Simulation summary

We ran r2SCAN+SOC on a neutral Ti vacancy (3-fold site) in Ti7As2S2 (Imm2) (33-atom cell) and found that its density of states within about 0.4 eV of the Fermi level is 0.709 states/eV per atom.
When the Cd_Mg defect in Mg2MoPd9 (P4/mmm) (1/8 substitution) is calculated with hybrid DFT (HSE06), the density of states within about 0.4 eV of the Fermi level is 0.445 states/eV per atom.
When the (110) surface of Nb2MnPd (P4/mmm) (4.1 Å film) is calculated with hybrid DFT (HSE06), the computed band gap is 0.00 eV.
When a (11-20)-oriented surface of TlPtAsO6 (P312) (10.2 Å thick) is calculated with DFT (LDA), the electron affinity is 6.90 eV.
We ran DFT (r2SCAN) on the Fe_Mo defect in MoNi2Si3 (Pmc2_1) (1/4 substitution) and found that its density of states within about 0.4 eV of the Fermi level is 0.272 states/eV per atom, its spin polarisation near the Fermi level is 9.15 %, its net spin moment of the cell is 1.973 μB and its largest spin moment on one atom is 1.934 μB.
When Cu substituting for Zn (site 3 of 4) in Zn2SSe (Pmc21) (1 in 16) is calculated with DFT (LDA) (remark: doubtful: it includes the strain energy of another functional's geometry), the substitution energy is 1.46 eV.
We ran DFT (PBEsol) on the neutral V_Cu defect in LaCu4P3 (P4/mmm) (32 atoms per supercell, pure elements as reference) and found that its formation energy is 0.82 eV.
When the Sc_Cd defect in cinnabar CdTe (1/12 substitution) is calculated with DFT (PBEsol), the lattice constant a is 4.514 Å, the lattice constant c is 10.40 Å, the mean distance from the doped site to its 4 nearest neighbours is 2.828 Å and the change in volume per atom is 0.591 %.
We ran hybrid DFT (HSE06) on a (11-20)-oriented surface of AlBNP (P3m1) (4.7 Å thick) and found that its ionization potential is 5.91 eV.
When a neutral C interstitial in Fe3ZnAl4 (P4/mmm) (32-atom cell) is calculated with DFT (r2SCAN) (remark: doubtful), the density of states within about 0.4 eV of the Fermi level is 0.376 states/eV per atom, the spin polarisation near the Fermi level is -9.60 %, the net spin moment of the cell is 8.181 μB and the largest spin moment on one atom is 2.316 μB.
When the Re_Sb defect (next to 6 Se) in Sb2Se2Te (R3m) (x_Re = 12.5%) is calculated with r2SCAN+rVV10, the computed gap between filled and empty levels is 0.000 eV.
When the (001) surface of Sc2Mo2C3 (C2/m) (15.5 Å film) is calculated with DFT (r2SCAN), the surface energy is 2.08 J/m2.
We ran hybrid DFT (HSE06) on a (100)-oriented surface of V8N (P4_2/mnm) (8.6 Å thick) and found that its computed band gap is 0.00 eV.
When the (10-10) surface of La3AuAl3Si2 (P-62m) (18.7 Å film) is calculated with DFT (PBEsol), the surface energy is 1.07 J/m2.
We ran SOGGA on the Cd_Mg defect (12-fold site) in Mg8YAg4 (C2/m) (1/16 substitution) (remark: doubtful: it includes the strain energy of another functional's geometry) and found that its substitution energy is -0.18 eV.
We ran WC on CaCo2Sn2 (I4/mmm) and found that its density of states within about 0.2 eV of the Fermi level is 0.668 states/eV per atom.
When Pt substituting for Cu (site 2 of 2) in SrCu (P63/mmc) (1 in 16) is calculated with HISS, the density of states within about 0.4 eV of the Fermi level is 0.458 states/eV per atom.
When Li6BiSb (C2/m) is calculated with SevenNet-l3i5 (machine-learned potential), the formation energy is -0.57 eV/atom.
When Sr2SbAsO6 (C2/m) is calculated with hybrid DFT (HSE06), the density is 5.865 g/cm³, the mean distance to the nearest neighbour is 2.110 Å, the lattice constant a is 9.888 Å, the lattice constant b is 5.710 Å, the lattice constant c is 5.760 Å and the β of the conventional cell is 125.4 °.
When the neutral V_Cu defect in Hf4RhCu (P4/mmm) (24 atoms per supercell, pure elements as reference) is calculated with r2SCAN+SOC (remark: doubtful: it includes the strain energy of another functional's geometry), the formation energy is 1.46 eV.
When a neutral V vacancy (next to 4 Pd and 10 V) in V7Pd (I4/mmm) (32-atom cell) is calculated with DFT (r2SCAN), the mean outward shift of the defect site's first shell of neighbours is -0.019 Å and the largest shift of a host atom is 0.045 Å.
We ran DFT (PBEsol) on the neutral Rh_Sb defect (site 3 of 3) in La2Rh3AuSb4 (P-4m2) (30 atoms per supercell, pure elements as reference) and found that its formation energy is 2.53 eV.
We ran DFT (r2SCAN) on a neutral S interstitial in Zn7S5SeTe (R3m) (42-atom cell) and found that its largest shift of a host atom is 1.605 Å.
We ran hybrid DFT (HSE06) on a (110)-oriented surface of RuCoCu2 (P4/mmm) (5.3 Å thick) (remark: doubtful: it includes the strain energy of another functional's geometry) and found that its surface energy is 1.68 J/m2.
We ran hybrid DFT (HSE06) on the Ge_Al defect in V3Al (Pm-3n) (x_Ge = 12.5%) and found that its density of states within about 0.4 eV of the Fermi level is 1.035 states/eV per atom.
When the neutral V_As defect (site 4 of 5) in InAl7PAs7 (Cm) (32-atom simulation cell) is calculated with DFT (PBEsol) (remark: doubtful: the moment doesn't fit the electron count, so bands are partly filled on this k-mesh), the net spin moment of the cell is 0.867 μB and the largest spin moment on one atom is 0.078 μB.
When a (110)-oriented film of Fe2Ge (roughly 11 angstroms thick) is calculated with PBEsol+DMFT, the largest lasting moment of a d shell in the paramagnet is 1.806 μB, the largest instantaneous moment of a d shell is 2.363 μB and the mass enhancement of the quasiparticles is 3.950.
We ran HSE06+D3 on Hf2ZrS3Se3 (Cm) and found that its density is 5.904 g/cm³, its mean distance to the nearest neighbour is 2.573 Å, its lattice constant a is 13.92 Å, its lattice constant b is 3.687 Å, its lattice constant c is 8.972 Å and its β of the conventional cell is 107.3 °.
We ran DFT (r2SCAN) on a (001)-oriented film of Hf4VC5 (around 11 Å thick, {100} surface in the parent cubic setting, substitutional B on the outermost C sites) and found that its computed band gap is 0.00 eV.
We ran hybrid DFT (HSE06) on a (100)-oriented surface of Pt2PdB (Cmcm) (5.1 Å thick) and found that its work function is 5.09 eV.
When TiCo4Ni (F-43m) is calculated with PET-OMat-S (machine-learned potential), the volume is 11.9 Å³/atom.
When a (110)-oriented surface of HfCoNiIn (F-43m) (8.7 Å thick) is calculated with AM05, the density of states within about 0.2 eV of the Fermi level is 0.811 states/eV per atom and the largest spin moment on one atom is 0.001 μB.